First-principles data

* AlCo4Mn2Ge (P4/mmm), -1.5% [001] uniaxial strain: DFT-r2SCAN average volume per atom 11.4 Å³/atom
* HfSiC2 (R3m), +0.75% uniaxial strain along [0001]: PET-OMAD-S (machine-learned potential) average volume per atom 13.1 Å³/atom
* AgNb3 (P4/nmm): PET-OMat-S (machine-learned potential) average volume per atom 18.2 Å³/atom
* MnPb4Se4Te (I-4): DFT (LDA) average volume per atom 28.0 Å³/atom